First-principles data

ωB97X-D3(BJ) run on gaseous Ga(MeCp), name: (methylcyclopentadienyl)gallium finished: Hirshfeld charge on the Ga atom = 0.14 e, Hirshfeld charge on the methylcyclopentadienyl ligand = -0.14 e